formula	space group	method	ρ [g/cm^3]	avg. NN distance rNN [Å]	unit-cell parameter a [Å]	length of lattice vector c [Å]	first-shell ⟨d⟩ at the Au site [Å]
Ag5Au3	P4/mmm	DFT-r2SCAN	13.49	2.888	2.888	16.67	2.983